DFT results

RuIr2Co2, (0001) film, about 10 Å thick (on the ordered crystal's own axes), with Ag for the outermost Ir by BEEF-vdW => N(E) within ~0.2 eV of EF 1.110 states/eV per atom, spin polarisation in the vicinity of the Fermi level -31.52 %, largest atomic spin magnetic moment 1.458 Bohr magnetons